Relaxed structures from a DFT study of these cases:
- MoCl5 adsorbed on a full inhibitor layer of benzoic acid (bound by PhCOOH → C7H5O2* + ½ H2; 5.6 per nm²) on bare TiN(100)
- the reaction MoCl5 → MoCl4* + Cl* at a full inhibitor layer of benzoic acid (bound by PhCOOH → C7H5O2* + ½ H2; 5.6 per nm²) on bare TiN(100)
- the reaction [C7H5O2]* + MoCl5 → Cl* + [C7H5O2]MoCl4* at a full inhibitor layer of benzoic acid (bound by PhCOOH → C7H5O2* + ½ H2; 5.6 per nm²) on bare TiN(100)
- MoCl5 adsorbed on a full inhibitor layer of benzoic acid (bound by PhCOOH → C7H5O2* + ½ H2; 5.6 per nm²), less one molecule per cell, on bare TiN(100)
- the reaction MoCl5 → MoCl4* + Cl* at a full inhibitor layer of benzoic acid (bound by PhCOOH → C7H5O2* + ½ H2; 5.6 per nm²), less one molecule per cell, on bare TiN(100)

They can include metastable forms and reference structures, such as a clean host or a free molecule. Learned potentials proposed many of the starting structures, and made any amorphous part.

A slab (C70Cl5H50MoN80O20Ti80, net moment 1.9 μB), relaxed in r2SCAN+rVV10 with the first 80 atoms held:
306
Lattice="13.3585 0 0 0 13.3585 0 0 0 32.5" pbc="T T F"
N 0 0 6
N 6.679 0 6
Ti 4.676 0.668 6
Ti 11.355 0.668 6
N 2.672 1.336 6
N 9.351 1.336 6
Ti 0.668 2.004 6
Ti 7.347 2.004 6
N 5.343 2.672 6
N 12.023 2.672 6
Ti 3.34 3.34 6
Ti 10.019 3.34 6
N 1.336 4.008 6
N 8.015 4.008 6
Ti 6.011 4.676 6
Ti 12.691 4.676 6
N 4.008 5.343 6
N 10.687 5.343 6
Ti 2.004 6.011 6
Ti 8.683 6.011 6
N 0 6.679 6
N 6.679 6.679 6
Ti 4.676 7.347 6
Ti 11.355 7.347 6
N 2.672 8.015 6
N 9.351 8.015 6
Ti 0.668 8.683 6
Ti 7.347 8.683 6
N 5.343 9.351 6
N 12.023 9.351 6
Ti 3.34 10.019 6
Ti 10.019 10.019 6
N 1.336 10.687 6
N 8.015 10.687 6
Ti 6.011 11.355 6
Ti 12.691 11.355 6
N 4.008 12.023 6
N 10.687 12.023 6
Ti 2.004 12.691 6
Ti 8.683 12.691 6
Ti 0 0 8.112
Ti 6.679 0 8.112
N 4.676 0.668 8.112
N 11.355 0.668 8.112
Ti 2.672 1.336 8.112
Ti 9.351 1.336 8.112
N 0.668 2.004 8.112
N 7.347 2.004 8.112
Ti 5.343 2.672 8.112
Ti 12.023 2.672 8.112
N 3.34 3.34 8.112
N 10.019 3.34 8.112
Ti 1.336 4.008 8.112
Ti 8.015 4.008 8.112
N 6.011 4.676 8.112
N 12.691 4.676 8.112
Ti 4.008 5.343 8.112
Ti 10.687 5.343 8.112
N 2.004 6.011 8.112
N 8.683 6.011 8.112
Ti 0 6.679 8.112
Ti 6.679 6.679 8.112
N 4.676 7.347 8.112
N 11.355 7.347 8.112
Ti 2.672 8.015 8.112
Ti 9.351 8.015 8.112
N 0.668 8.683 8.112
N 7.347 8.683 8.112
Ti 5.343 9.351 8.112
Ti 12.023 9.351 8.112
N 3.34 10.019 8.112
N 10.019 10.019 8.112
Ti 1.336 10.687 8.112
Ti 8.015 10.687 8.112
N 6.011 11.355 8.112
N 12.691 11.355 8.112
Ti 4.008 12.023 8.112
Ti 10.687 12.023 8.112
N 2.004 12.691 8.112
N 8.683 12.691 8.112
Ti 4.671 0.661 10.223
Ti 11.355 0.662 10.215
N 2.672 1.334 10.246
Ti 0.669 2.003 10.211
Ti 7.346 2.008 10.229
N 12.019 2.673 10.237
Ti 3.34 3.341 10.225
Ti 10.015 3.345 10.223
Ti 6.011 4.671 10.229
Ti 12.691 4.68 10.211
Ti 2.007 6.008 10.221
Ti 8.692 6.011 10.222
N 0.003 6.684 10.24
Ti 4.683 7.344 10.236
Ti 11.356 7.358 10.216
N 9.352 8.022 10.246
Ti 0.67 8.685 10.227
Ti 7.346 8.679 10.22
Ti 3.348 10.003 10.233
Ti 10.019 10.037 10.225
N 1.335 10.68 10.249
Ti 6.002 11.359 10.229
Ti 12.684 11.353 10.232
Ti 2.004 12.68 10.218
Ti 8.674 12.697 10.231
N 6.673 0.004 10.264
N 9.35 1.338 10.255
N 5.342 2.668 10.259
N 1.337 4.006 10.264
N 8.017 4.011 10.255
N 4.008 5.341 10.252
N 10.69 5.347 10.266
N 6.684 6.673 10.264
N 2.675 8.008 10.27
N 5.349 9.348 10.265
N 12.021 9.357 10.27
N 8.009 10.691 10.257
N 4.003 12.014 10.268
N 10.684 12.03 10.264
N 0 13.354 10.26
N 0.67 2.005 12.228
N 12.689 4.678 12.231
N 11.357 7.361 12.239
N 2.005 12.677 12.234
N 4.639 0.651 12.288
N 11.384 0.681 12.273
N 7.369 2.018 12.296
Ti 12.004 2.665 12.337
N 3.328 3.334 12.349
N 10.026 3.351 12.341
N 5.991 4.658 12.294
N 1.979 5.993 12.283
N 8.724 6.027 12.288
Ti 0.021 6.699 12.34
N 4.714 7.348 12.308
N 0.666 8.679 12.341
N 7.366 8.657 12.28
N 3.365 9.973 12.293
N 9.998 10.063 12.281
N 5.983 11.38 12.297
N 8.647 12.69 12.298
Ti 0.024 0.005 12.391
Ti 6.648 0.013 12.391
Ti 2.682 1.344 12.356
Ti 9.34 1.341 12.368
Ti 5.346 2.677 12.377
Ti 1.303 3.99 12.408
Ti 8.04 4.013 12.367
Ti 3.996 5.323 12.361
Ti 10.726 5.367 12.413
Ti 6.685 6.657 12.388
Ti 2.705 7.998 12.4
Ti 9.342 8.016 12.355
Ti 5.374 9.34 12.396
Ti 11.992 9.361 12.41
Ti 1.312 10.659 12.351
Ti 8.013 10.712 12.371
N 12.685 11.359 12.362
Ti 3.977 11.995 12.408
Ti 10.691 12.049 12.394
O 9.505 1.046 14.338
O 2.416 1.198 14.319
O 12.246 2.781 14.279
O 7.919 4.324 14.349
O 3.833 5.595 14.328
O 13.148 6.601 14.286
O 9.579 8.199 14.305
O 1.617 10.738 14.291
O 0.415 0.187 14.362
O 6.436 0.34 14.395
O 5.487 2.377 14.375
O 0.872 3.811 14.419
O 11.143 5.613 14.431
O 6.873 6.312 14.408
O 2.894 7.633 14.445
O 11.566 9.23 14.419
O 5.745 9.492 14.387
O 7.706 10.585 14.353
O 3.612 11.747 14.436
O 10.523 12.402 14.397
C 1.436 0.683 14.946
C 9.987 0.048 14.963
C 5.94 1.355 14.978
C 13.188 3.307 14.955
C 7.415 5.311 14.97
C 12.162 6.165 14.963
C 3.36 6.58 14.976
C 10.511 8.768 14.963
C 6.733 10.045 14.968
C 2.614 11.157 14.96
H 0.696 9.837 16.215
H 11.105 2.336 16.307
H 3.642 4.307 16.294
H 0.791 7.348 16.32
C 9.896 0.082 16.432
C 1.495 0.664 16.408
H 8.482 1.682 16.418
C 13.014 3.294 16.412
H 9.026 3.775 16.438
C 7.483 5.259 16.446
C 12.267 6.327 16.42
C 3.373 6.422 16.449
H 8.509 7.711 16.372
C 10.333 8.833 16.419
C 6.76 10.07 16.442
C 2.514 10.946 16.413
C 5.882 1.353 16.456
H 3.263 1.867 16.518
H 5.625 3.473 16.621
H 5.079 8.781 16.608
H 8.465 11.362 16.561
H 6.201 12.613 16.591
H 13.084 12.846 16.571
H 5.974 6.743 16.742
H 11.267 11.836 16.726
H 1.484 4.302 16.794
H 10.403 5.38 16.797
H 12.145 9.908 16.761
H 3.047 8.488 16.9
C 1.407 10.255 16.915
H 4.286 12.025 16.881
C 9.045 1.002 17.039
C 11.867 2.725 16.965
C 3.538 5.141 16.976
C 0.023 6.958 16.975
C 9.235 8.2 17.006
C 2.52 1.323 17.086
C 8.385 4.388 17.059
C 7.723 10.816 17.124
C 0.51 13.344 17.123
C 6.014 0.158 17.151
C 5.713 2.543 17.163
C 0.623 3.839 17.245
C 6.655 6.06 17.227
C 5.819 9.34 17.159
C 11.282 9.454 17.226
C 10.636 12.56 17.217
C 11.262 5.847 17.25
C 3.216 7.503 17.309
C 3.454 11.473 17.288
C 11.733 2.661 18.34
C 3.511 4.946 18.346
C 0.117 7.079 18.349
C 1.247 10.118 18.281
C 8.918 1.02 18.418
C 8.477 4.347 18.44
C 9.097 8.199 18.38
C 5.929 0.137 18.534
C 2.549 1.292 18.469
C 5.692 2.525 18.55
C 5.836 9.351 18.545
C 7.724 10.835 18.508
C 0.554 13.312 18.502
C 0.474 3.788 18.618
C 6.715 5.975 18.61
C 11.362 5.98 18.621
C 11.118 9.469 18.6
C 10.534 12.613 18.597
H 3.567 3.943 18.74
C 3.245 7.307 18.683
H 0.385 9.604 18.676
C 3.292 11.322 18.656
H 10.869 2.19 18.776
H 0.969 7.563 18.793
H 8.249 7.712 18.832
H 8.238 1.719 18.879
H 9.214 3.708 18.908
H 3.331 1.807 19.005
H 8.475 11.394 19.043
H 5.61 3.454 19.094
H 5.101 8.785 19.098
H 6.03 12.56 19.062
H 13.151 12.786 19.061
C 9.663 0.151 19.202
C 1.575 0.605 19.181
C 5.776 1.321 19.238
C 12.717 3.177 19.17
C 7.634 5.129 19.219
C 3.379 6.028 19.205
H 6.063 6.593 19.213
C 12.473 6.596 19.176
C 10.027 8.843 19.182
H 11.848 9.942 19.242
C 6.783 10.103 19.222
C 2.187 10.649 19.159
H 11.092 11.932 19.224
H 1.229 4.219 19.261
H 10.567 5.617 19.259
H 3.101 8.152 19.346
H 4.008 11.759 19.34
H 12.609 3.107 20.246
H 2.037 10.57 20.23
H 9.581 0.156 20.283
H 1.603 0.568 20.265
H 5.736 1.308 20.322
H 7.7 5.088 20.301
H 3.358 5.875 20.279
H 12.553 6.716 20.25
H 9.917 8.867 20.26
H 6.804 10.113 20.306
Cl 12.27 0.331 21.548
Cl 13.079 9.622 21.512
Cl 10.237 11.179 21.979
Mo 12.545 11.628 22.504
Cl 1.515 12.083 22.671
Cl 12.207 11.548 24.708

A slab (C70H50N80O20Ti80), relaxed in r2SCAN+rVV10 with the first 80 atoms held:
300
Lattice="13.3585 0 0 0 13.3585 0 0 0 27.5" pbc="T T F"
N 0 0 6
N 6.679 0 6
Ti 4.676 0.668 6
Ti 11.355 0.668 6
N 2.672 1.336 6
N 9.351 1.336 6
Ti 0.668 2.004 6
Ti 7.347 2.004 6
N 5.343 2.672 6
N 12.023 2.672 6
Ti 3.34 3.34 6
Ti 10.019 3.34 6
N 1.336 4.008 6
N 8.015 4.008 6
Ti 6.011 4.676 6
Ti 12.691 4.676 6
N 4.008 5.343 6
N 10.687 5.343 6
Ti 2.004 6.011 6
Ti 8.683 6.011 6
N 0 6.679 6
N 6.679 6.679 6
Ti 4.676 7.347 6
Ti 11.355 7.347 6
N 2.672 8.015 6
N 9.351 8.015 6
Ti 0.668 8.683 6
Ti 7.347 8.683 6
N 5.343 9.351 6
N 12.023 9.351 6
Ti 3.34 10.019 6
Ti 10.019 10.019 6
N 1.336 10.687 6
N 8.015 10.687 6
Ti 6.011 11.355 6
Ti 12.691 11.355 6
N 4.008 12.023 6
N 10.687 12.023 6
Ti 2.004 12.691 6
Ti 8.683 12.691 6
Ti 0 0 8.112
Ti 6.679 0 8.112
N 4.676 0.668 8.112
N 11.355 0.668 8.112
Ti 2.672 1.336 8.112
Ti 9.351 1.336 8.112
N 0.668 2.004 8.112
N 7.347 2.004 8.112
Ti 5.343 2.672 8.112
Ti 12.023 2.672 8.112
N 3.34 3.34 8.112
N 10.019 3.34 8.112
Ti 1.336 4.008 8.112
Ti 8.015 4.008 8.112
N 6.011 4.676 8.112
N 12.691 4.676 8.112
Ti 4.008 5.343 8.112
Ti 10.687 5.343 8.112
N 2.004 6.011 8.112
N 8.683 6.011 8.112
Ti 0 6.679 8.112
Ti 6.679 6.679 8.112
N 4.676 7.347 8.112
N 11.355 7.347 8.112
Ti 2.672 8.015 8.112
Ti 9.351 8.015 8.112
N 0.668 8.683 8.112
N 7.347 8.683 8.112
Ti 5.343 9.351 8.112
Ti 12.023 9.351 8.112
N 3.34 10.019 8.112
N 10.019 10.019 8.112
Ti 1.336 10.687 8.112
Ti 8.015 10.687 8.112
N 6.011 11.355 8.112
N 12.691 11.355 8.112
Ti 4.008 12.023 8.112
Ti 10.687 12.023 8.112
N 2.004 12.691 8.112
N 8.683 12.691 8.112
Ti 4.672 0.661 10.223
Ti 11.354 0.663 10.219
N 2.671 1.334 10.243
Ti 0.667 2.001 10.212
Ti 7.347 2.009 10.232
N 12.019 2.672 10.237
Ti 3.34 3.341 10.229
Ti 10.015 3.344 10.229
Ti 6.012 4.672 10.23
Ti 12.691 4.68 10.212
Ti 2.007 6.008 10.221
Ti 8.692 6.012 10.226
N 0.003 6.684 10.237
Ti 4.683 7.342 10.236
Ti 11.355 7.358 10.218
N 9.353 8.022 10.248
Ti 0.67 8.686 10.231
Ti 7.348 8.678 10.221
Ti 3.346 10.003 10.232
Ti 10.02 10.036 10.227
N 1.335 10.68 10.247
Ti 6.003 11.359 10.229
Ti 12.685 11.354 10.239
Ti 2.002 12.679 10.217
Ti 8.675 12.698 10.233
N 6.674 0.004 10.263
N 9.35 1.339 10.255
N 5.342 2.669 10.256
N 1.337 4.005 10.263
N 8.017 4.011 10.256
N 4.008 5.341 10.251
N 10.69 5.347 10.266
N 6.684 6.674 10.262
N 2.675 8.009 10.268
N 5.349 9.348 10.261
N 12.022 9.357 10.268
N 8.01 10.691 10.253
N 4.003 12.014 10.265
N 10.684 12.029 10.263
N 0 13.354 10.26
N 0.669 2.003 12.235
N 12.689 4.678 12.236
N 11.358 7.363 12.246
N 2.004 12.677 12.24
N 4.642 0.652 12.29
N 11.38 0.68 12.282
Ti 2.68 1.341 12.343
N 7.367 2.017 12.304
Ti 12.005 2.665 12.33
N 5.993 4.66 12.298
N 1.98 5.994 12.286
N 8.723 6.028 12.296
Ti 0.02 6.698 12.331
N 4.712 7.347 12.312
N 0.668 8.679 12.346
N 7.366 8.659 12.284
N 3.364 9.976 12.297
N 10 10.06 12.289
Ti 1.317 10.66 12.346
N 5.984 11.379 12.3
N 8.648 12.691 12.303
Ti 0.025 0.003 12.381
Ti 6.648 0.013 12.382
Ti 9.341 1.339 12.364
Ti 5.343 2.675 12.367
N 3.328 3.334 12.353
N 10.026 3.351 12.351
Ti 1.304 3.989 12.392
Ti 8.039 4.014 12.366
Ti 3.996 5.324 12.356
Ti 10.725 5.366 12.399
Ti 6.688 6.659 12.378
Ti 2.703 7.997 12.39
Ti 9.348 8.021 12.352
Ti 5.372 9.341 12.381
Ti 11.995 9.363 12.399
Ti 8.01 10.709 12.357
N 12.686 11.36 12.37
Ti 3.979 11.996 12.39
Ti 10.689 12.049 12.384
O 2.42 1.193 14.321
O 12.24 2.781 14.294
O 3.833 5.59 14.346
O 13.153 6.601 14.293
O 9.586 8.212 14.334
O 1.621 10.741 14.308
O 0.412 0.19 14.398
O 6.436 0.336 14.416
O 9.498 1.046 14.37
O 5.48 2.376 14.38
O 0.872 3.808 14.433
O 7.918 4.329 14.373
O 11.14 5.621 14.449
O 6.877 6.326 14.417
O 5.733 9.493 14.397
O 7.702 10.583 14.355
O 3.616 11.763 14.449
O 10.517 12.396 14.413
O 2.89 7.633 14.455
O 11.579 9.241 14.45
C 1.436 0.698 14.95
C 9.99 0.045 14.971
C 5.945 1.36 14.979
C 13.184 3.311 14.954
C 7.421 5.327 14.974
C 12.162 6.177 14.96
C 3.36 6.581 14.979
C 10.522 8.78 14.978
C 6.721 10.054 14.959
C 2.612 11.184 14.961
H 0.709 9.868 16.235
H 11.057 2.439 16.312
H 3.648 4.325 16.342
H 0.812 7.336 16.3
C 1.517 0.732 16.424
H 3.332 1.857 16.43
C 13.001 3.317 16.42
C 12.27 6.362 16.423
H 8.479 7.801 16.379
C 10.337 8.854 16.449
C 6.744 10.111 16.438
C 2.502 11.007 16.429
C 9.935 0.075 16.454
C 5.906 1.391 16.465
H 8.503 1.657 16.497
H 9.026 3.809 16.48
C 7.493 5.298 16.458
C 3.378 6.439 16.459
H 8.445 11.401 16.508
H 5.659 3.511 16.562
H 5.069 8.825 16.64
H 5.986 6.788 16.718
H 11.325 11.839 16.688
H 6.192 12.653 16.658
H 13.055 13.021 16.685
H 1.51 4.249 16.795
H 10.384 5.472 16.816
H 12.184 9.854 16.813
H 3.049 8.51 16.868
C 1.405 10.309 16.936
H 4.257 12.116 16.886
C 2.584 1.377 17.045
C 11.829 2.807 16.973
C 3.544 5.17 17.01
C 0.039 6.975 16.966
C 9.211 8.264 17.024
C 9.097 0.983 17.096
C 5.758 2.602 17.136
C 8.39 4.438 17.09
C 7.708 10.875 17.094
C 0.521 0.14 17.193
C 6.032 0.217 17.194
C 6.665 6.115 17.222
C 5.807 9.402 17.176
C 10.71 12.559 17.208
C 0.627 3.833 17.251
C 11.256 5.921 17.262
C 3.226 7.536 17.299
C 11.299 9.435 17.269
C 3.43 11.561 17.299
C 11.68 2.786 18.348
C 0.146 7.105 18.339
C 1.243 10.182 18.304
C 2.653 1.409 18.427
C 3.529 5.002 18.385
C 9.049 8.276 18.396
C 9.028 1.005 18.479
C 5.767 2.632 18.523
C 8.479 4.426 18.473
C 7.709 10.943 18.476
C 0.594 0.181 18.574
C 5.976 0.242 18.579
C 0.469 3.814 18.624
C 6.723 6.062 18.607
C 11.365 6.066 18.632
C 11.124 9.447 18.644
C 5.825 9.455 18.561
C 10.673 12.617 18.593
C 3.27 7.369 18.677
H 0.397 9.636 18.692
C 3.267 11.428 18.669
H 10.784 2.378 18.782
H 3.593 4.007 18.799
H 1.019 7.563 18.768
H 8.172 7.831 18.834
H 3.477 1.904 18.912
H 8.36 1.7 18.966
H 5.698 3.58 19.034
H 9.211 3.792 18.955
H 8.456 11.534 18.979
H 5.093 8.901 19.131
H 6.07 12.679 19.133
C 9.827 0.154 19.232
C 1.665 0.809 19.192
C 5.86 1.451 19.247
C 12.677 3.276 19.176
C 7.642 5.23 19.234
C 3.408 6.101 19.224
H 6.069 6.694 19.192
C 12.496 6.652 19.175
C 9.995 8.878 19.21
C 6.769 10.234 19.212
C 2.174 10.739 19.174
H 11.279 11.94 19.176
H 13.17 13.089 19.169
H 1.241 4.226 19.261
H 10.561 5.727 19.274
H 3.131 8.23 19.319
H 11.881 9.882 19.284
H 3.984 11.882 19.341
H 2.035 10.651 20.247
H 9.789 0.189 20.316
H 1.723 0.843 20.275
H 5.846 1.475 20.332
H 12.548 3.252 20.254
H 7.707 5.211 20.317
H 3.402 5.968 20.3
H 12.592 6.762 20.25
H 9.863 8.886 20.287
H 6.782 10.279 20.297

A slab (C63Cl5H45MoN80O18Ti80, net moment 1.9 μB), relaxed in r2SCAN+rVV10 with the first 80 atoms held:
292
Lattice="13.3585 0 0 0 13.3585 0 0 0 32.5" pbc="T T F"
N 0 0 6
N 6.679 0 6
Ti 4.676 0.668 6
Ti 11.355 0.668 6
N 2.672 1.336 6
N 9.351 1.336 6
Ti 0.668 2.004 6
Ti 7.347 2.004 6
N 5.343 2.672 6
N 12.023 2.672 6
Ti 3.34 3.34 6
Ti 10.019 3.34 6
N 1.336 4.008 6
N 8.015 4.008 6
Ti 6.011 4.676 6
Ti 12.691 4.676 6
N 4.008 5.343 6
N 10.687 5.343 6
Ti 2.004 6.011 6
Ti 8.683 6.011 6
N 0 6.679 6
N 6.679 6.679 6
Ti 4.676 7.347 6
Ti 11.355 7.347 6
N 2.672 8.015 6
N 9.351 8.015 6
Ti 0.668 8.683 6
Ti 7.347 8.683 6
N 5.343 9.351 6
N 12.023 9.351 6
Ti 3.34 10.019 6
Ti 10.019 10.019 6
N 1.336 10.687 6
N 8.015 10.687 6
Ti 6.011 11.355 6
Ti 12.691 11.355 6
N 4.008 12.023 6
N 10.687 12.023 6
Ti 2.004 12.691 6
Ti 8.683 12.691 6
Ti 0 0 8.112
Ti 6.679 0 8.112
N 4.676 0.668 8.112
N 11.355 0.668 8.112
Ti 2.672 1.336 8.112
Ti 9.351 1.336 8.112
N 0.668 2.004 8.112
N 7.347 2.004 8.112
Ti 5.343 2.672 8.112
Ti 12.023 2.672 8.112
N 3.34 3.34 8.112
N 10.019 3.34 8.112
Ti 1.336 4.008 8.112
Ti 8.015 4.008 8.112
N 6.011 4.676 8.112
N 12.691 4.676 8.112
Ti 4.008 5.343 8.112
Ti 10.687 5.343 8.112
N 2.004 6.011 8.112
N 8.683 6.011 8.112
Ti 0 6.679 8.112
Ti 6.679 6.679 8.112
N 4.676 7.347 8.112
N 11.355 7.347 8.112
Ti 2.672 8.015 8.112
Ti 9.351 8.015 8.112
N 0.668 8.683 8.112
N 7.347 8.683 8.112
Ti 5.343 9.351 8.112
Ti 12.023 9.351 8.112
N 3.34 10.019 8.112
N 10.019 10.019 8.112
Ti 1.336 10.687 8.112
Ti 8.015 10.687 8.112
N 6.011 11.355 8.112
N 12.691 11.355 8.112
Ti 4.008 12.023 8.112
Ti 10.687 12.023 8.112
N 2.004 12.691 8.112
N 8.683 12.691 8.112
Ti 11.344 0.646 10.213
Ti 4.665 0.667 10.224
N 2.674 1.337 10.25
Ti 0.679 1.973 10.201
Ti 7.345 2.005 10.238
N 12.019 2.672 10.226
Ti 3.366 3.342 10.224
Ti 9.992 3.337 10.223
N 1.339 4.008 10.227
Ti 6.013 4.673 10.237
Ti 12.679 4.707 10.203
N 10.685 5.342 10.249
Ti 2.012 6.034 10.215
Ti 8.694 6.013 10.224
Ti 4.685 7.341 10.232
Ti 11.357 7.354 10.22
Ti 0.663 8.676 10.234
Ti 7.352 8.679 10.225
Ti 3.342 10.005 10.226
Ti 10.016 10.032 10.228
Ti 6.008 11.36 10.225
Ti 12.695 11.359 10.232
Ti 2.003 12.684 10.218
Ti 8.674 12.697 10.234
N 6.674 0.005 10.263
N 9.349 1.335 10.269
N 5.348 2.669 10.267
N 8.01 4.011 10.265
N 4.009 5.344 10.267
N 0.002 6.685 10.261
N 6.686 6.674 10.263
N 2.675 8.016 10.257
N 9.356 8.021 10.261
N 5.349 9.349 10.261
N 12.023 9.357 10.261
N 1.336 10.68 10.261
N 8.01 10.689 10.263
N 4.004 12.017 10.26
N 10.684 12.021 10.255
N 13.357 13.352 10.256
Ti 12.019 2.674 12.194
Ti 1.339 4.005 12.195
N 11.365 7.343 12.249
N 1.995 12.696 12.246
N 4.636 0.654 12.288
N 11.382 0.687 12.275
N 0.646 2.038 12.264
N 7.376 2.017 12.307
N 12.709 4.639 12.27
N 5.982 4.663 12.304
N 1.975 5.991 12.282
N 8.722 6.025 12.287
N 4.711 7.351 12.299
N 7.372 8.657 12.293
N 3.361 9.986 12.285
N 9.999 10.053 12.288
N 5.988 11.382 12.289
N 8.65 12.69 12.307
Ti 0.011 0.008 12.385
Ti 6.664 0.013 12.386
Ti 2.656 1.338 12.366
Ti 9.359 1.332 12.405
Ti 5.322 2.674 12.394
N 3.327 3.346 12.354
N 10.03 3.333 12.353
Ti 8.032 4.002 12.389
Ti 4.004 5.349 12.401
Ti 10.697 5.34 12.368
Ti 6.702 6.669 12.388
Ti 13.343 6.661 12.4
Ti 2.669 8.005 12.375
Ti 9.368 8.027 12.389
N 0.666 8.675 12.36
Ti 5.354 9.339 12.382
Ti 12.03 9.364 12.382
Ti 1.335 10.674 12.381
Ti 8.002 10.697 12.388
N 12.694 11.36 12.356
Ti 3.994 12.015 12.388
Ti 10.685 12.033 12.372
O 2.271 1.326 14.34
O 11.038 5.386 14.336
O 2.832 7.712 14.346
O 11.71 9.192 14.349
O 1.665 10.852 14.337
O 10.548 12.332 14.342
O 0.269 0.314 14.396
O 6.495 0.324 14.376
O 9.621 1.016 14.429
O 5.456 2.315 14.383
O 7.861 4.337 14.369
O 3.792 5.683 14.408
O 13.062 6.344 14.416
O 6.877 6.356 14.382
O 9.71 8.175 14.375
O 5.675 9.507 14.361
O 7.665 10.545 14.378
O 3.653 11.89 14.377
C 1.188 1.012 14.935
C 5.959 1.309 14.974
C 7.349 5.333 14.971
C 12.095 5.721 14.966
C 3.301 6.712 14.975
C 10.746 8.629 14.96
C 6.659 10.039 14.968
C 2.613 11.436 14.955
C 10.131 13.349 14.981
H 2.377 3.147 16.008
C 1.027 1.504 16.311
H 10.287 4.316 16.329
C 5.915 1.28 16.449
C 7.31 5.29 16.445
C 12.157 5.364 16.393
C 3.247 6.771 16.445
C 10.867 8.487 16.417
H 2.166 8.627 16.448
H 12.927 9.065 16.421
C 6.623 10.062 16.442
H 0.466 10.823 16.367
H 10.993 11.274 16.401
C 2.456 11.601 16.406
H 7.992 3.266 16.522
H 4.591 9.394 16.541
C 10.263 13.29 16.452
H 4.422 2.799 16.561
H 8.65 10.725 16.631
H 7.375 13.076 16.617
C 1.767 2.614 16.729
H 4.325 4.945 16.731
H 0.645 6.383 16.749
H 6.546 7.284 16.651
H 8.864 7.789 16.681
H 4.397 12.457 16.721
H 9.627 1.947 16.791
H 12.971 -0.001 16.872
C 11.107 4.635 16.961
C 12.085 8.782 17.039
C 1.256 11.204 17.001
C 10.718 12.105 17.039
C 5.049 2.132 17.134
C 7.698 4.126 17.109
C 2.608 7.853 17.065
C 5.459 9.688 17.115
C 6.722 0.39 17.159
C 0.194 0.843 17.211
C 3.814 5.764 17.221
C 13.207 5.805 17.196
C 6.881 6.398 17.175
C 9.794 8.029 17.177
C 7.752 10.448 17.166
C 3.467 12.161 17.187
C 9.948 1.025 17.257
C 1.705 3.019 18.049
C 11.112 4.371 18.319
H 2.251 3.896 18.367
C 2.538 7.917 18.444
C 12.213 8.642 18.407
C 1.071 11.359 18.361
C 10.815 12.001 18.416
C 6.68 0.379 18.546
C 0.175 1.229 18.543
C 4.985 2.093 18.516
C 7.674 4.078 18.493
C 5.421 9.717 18.5
C 10.054 0.917 18.636
C 13.196 5.551 18.557
C 3.748 5.841 18.606
C 6.875 6.351 18.56
C 9.927 7.896 18.55
C 7.717 10.45 18.551
C 3.274 12.313 18.551
H 10.285 3.834 18.762
H 0.132 11.08 18.82
H 2.051 8.751 18.933
H 13.157 8.825 18.903
H 11.154 11.075 18.866
C 0.938 2.307 18.965
H 4.285 2.725 19.046
H 7.945 3.163 19.003
H 4.51 9.458 19.024
C 12.147 4.837 19.121
H 6.535 7.213 19.122
H 9.09 7.542 19.138
H 8.603 10.726 19.11
C 2.078 11.922 19.14
H 7.317 13.056 19.094
C 5.812 1.228 19.225
H 4.215 5.071 19.209
C 7.275 5.194 19.221
H 0.625 5.94 19.19
C 3.109 6.909 19.22
C 11.131 8.206 19.168
C 6.55 10.094 19.219
H 4.061 12.731 19.163
C 10.473 13.085 19.219
H 12.938 0.675 19.256
H 9.813 1.762 19.268
H 0.924 2.605 20.007
H 12.131 4.661 20.19
H 11.257 8.091 20.239
H 1.928 12.073 20.203
H 5.764 1.2 20.308
H 7.263 5.158 20.304
H 3.039 6.974 20.3
H 6.514 10.111 20.303
H 10.556 13.004 20.297
Cl 12.611 10.75 21.355
Cl 0.513 7.733 21.525
Cl 3.195 9.626 21.529
Mo 1.103 9.901 22.417
Cl 1.697 12.101 23.033
Cl 0.819 9.21 24.521
